Simulation summary

Calculations on Hf₂CuGa (space group Fm3̄m) with DFT-PBEsol yield a bulk modulus B of 138 GPa.

Calculations on Ti₄Cu₅Ag (space group Cmmm) with DFT-PBEsol yield a theoretical energy gap of 0.0 eV.

With DFT-HSE06, we obtain for Se substituting for S (4-fold site) in Sc3S4 (space group P-1) (1 in 16) a ΔE_sub of 0.4 eV.

With DFT-r2SCAN, we obtain for a neutral Sn vacancy (next to 4 Ge) in SnGe3 (space group C2/m) (32-atom cell) an average outward displacement of the defect's nearest neighbors of -0.327 Å and a maximum host-atom displacement Δr_max of 0.407 Å.

Calculations on the (1 0 0) face of FeRhNi₂ (space group I4/mmm) (d_slab = 7.1 Å) with HSE12s (remark: doubtful: it includes the strain energy of another functional's geometry) yield a γ_surf of 1.5 J/m^2.

Calculations on the (1 0 0) face of Sr₃BiS₄ (space group I4/mmm) (d_slab = 9.0 Å) with DFT-r2SCAN yield a γ_surf of 0.4 J/m^2.

With HSEsol, we obtain for LaPdSb2 (space group P4/nmm) a density of electronic states g(E) within roughly 0.2 eV on either side of the Fermi level of 0.506 states/eV per atom.

Calculations on MoFe₄ (space group P1̄) with EAM (force field) yield a bulk modulus B of 184 GPa.

With DFT (LDA), we obtain for Sr₃Fe₂SnO₉ (space group P3̄m1) a density of electronic states g(E) within roughly 0.4 eV on either side of the Fermi level of 0.305 states/eV per atom, a spin polarization P close to the Fermi level of -25.60 % and a largest atomic spin magnetic moment of 2.676 μ_B.

Calculations on a neutral missing Te atom (VTe) (site 1 of 2) in Y₈Sb₃PTe₄ (space group R3̄m) (32-atom supercell, referenced to the pure elements) with DFT (LDA) (remark: doubtful: it includes the strain energy of another functional's geometry) yield a formation energy E_f of 4.1 eV.

Calculations on Nb₂Pt₂S₇Br (space group P3m1) (intermediate pair) with rev-vdW-DF2 yield a pair interaction energy (negative = attractive) of 0.926 eV.

With DFT (LDA), we obtain for the (110) surface of MnAuCuAl (space group F-43m) (8.6 Å film) (remark: doubtful) a spin polarization P close to the Fermi level of -16.47 %.

With DFT-HSE06, we obtain for a Li atom occupying a Ti lattice site (LiTi) in CaTi₂O₄ (space group Cmcm) (substitution level 1/12) a ΔE_sub of 0.1 eV.

With LAK, we obtain for Bi substituting for Ti in D019 Ti3In (space group P63/mmc) (1 in 18) (remark: doubtful: the average over energy may be far from the value at the Fermi level itself, and can even change the other way) a density of electronic states g(E) within roughly 0.4 eV on either side of the Fermi level of 1.041 states/eV per atom.

Calculations on Ag₃In (space group C2/m) with DFT-HSE06 yield a density of electronic states g(E) within roughly 0.4 eV on either side of the Fermi level of 0.269 states/eV per atom.

Calculations on the (0 1 0) face of AgBi₂Se₃Cl (space group P2₁/m) (d_slab = 4.1 Å) with DFT-HSE06 yield a CBM depth below vacuum of 3.8 eV.

Calculations on a neutral missing Co atom (Va_Co) in HfVCo₄ (space group F4̄3m) (supercell of 24 atoms) with DFT-r2SCAN (remark: doubtful) yield a total magnetization of the cell of 28.8 μ_B and a largest atomic spin magnetic moment of 1.807 μ_B.

Calculations on the (1 0 0) face of CsGaBr₄ (space group Pnma) (d_slab = 12.2 Å) with AM05 yield a theoretical minimum direct band gap of 3.336 eV.

With DFT-PBEsol, we obtain for HfZrW₄ (space group F4̄3m) a ν (Hill average) of 0.321, a longitudinal wave speed c_L in a polycrystal of 4.797 km s⁻¹, a polycrystalline shear wave velocity of 2.462 km s⁻¹ and a Debye temperature derived from elastic moduli of 313.2 K.

With PET-OMat-S (machine-learned potential), we obtain for Zr3Ti3Ir2 (space group R32) a V/N of 18 Å^3/atom.

With r2SCAN+SOC, we obtain for Cu₃SiTe₄ (space group I4̄2m) a density of electronic states g(E) within roughly 0.4 eV on either side of the Fermi level of 0.415 states/eV per atom.

With DFT-r2SCAN, we obtain for Nb₂CN (space group Imm2) a V/N of 11 Å^3/atom.

Calculations on Cr₄Fe₅ (space group I4/mmm) with mBEEF yield a magnetic moment of 1.2 μB/atom.

Calculations on HCuTlSeO₅ (space group P2₁/m) with DFT-HSE06 (remark: not the ground state) yield a theoretical highest occupied to lowest unoccupied eigenvalue gap of 3.622 eV and a largest atomic spin magnetic moment of 0.780 μ_B.